{"compound": "TaS3", "space_group": "C2/m", "system": "r2SCAN structure, axes b < c < a", "method": "PBEsol + Boltzmann transport with a constant relaxation time", "remark": "the same calculation in r2SCAN missed its lab check on Hall coefficients for a constant mean free path; without dispersion, so weakly bound layers or chains may lie too far apart; the mean Hall coefficient's sign depends on the scattering that is assumed; may not be converged; so anisotropic that a polycrystal's value can lie far from the mean; numerically unsure, as it hardly conducts in one direction", "ordinary ⟨R_H⟩ (295 K, B → 0, orientation average) [×10⁻¹⁰ m³/C]": 6.80}
{"compound": "YMg2Cu9", "space_group": "P63/mmc", "system": "structure optimized with r2SCAN", "method": "r2SCAN + Boltzmann transport with a constant relaxation time", "remark": "this method missed its lab check on Hall coefficients for a constant mean free path; so anisotropic that a polycrystal's value can lie far from the mean", "ordinary Hall coefficient for B ∥ a and ω_cτ ≪ 1 at 295 K (R_H < 0 for electrons) [×10⁻¹⁰ m³/C]": 2.54, "weak-field ordinary Hall constant at 295 K for a c-axis field (positive if hole-like) [×10⁻¹⁰ m³/C]": -1.68, "ordinary ⟨R_H⟩ (295 K, B → 0, orientation average) [×10⁻¹⁰ m³/C]": 1.14}
{"compound": "Mg3Pt", "space_group": "P63cm", "system": "structure optimized with r2SCAN", "method": "LAK + Boltzmann transport with a constant relaxation time", "remark": "the same calculation in r2SCAN missed its lab check on Hall coefficients for a constant mean free path; may not be converged", "ordinary Hall coefficient for B ∥ a and ω_cτ ≪ 1 at 295 K (R_H < 0 for electrons) [×10⁻¹⁰ m³/C]": 4.01, "weak-field ordinary Hall constant at 295 K for a c-axis field (positive if hole-like) [×10⁻¹⁰ m³/C]": 0.733, "ordinary ⟨R_H⟩ (295 K, B → 0, orientation average) [×10⁻¹⁰ m³/C]": 2.92}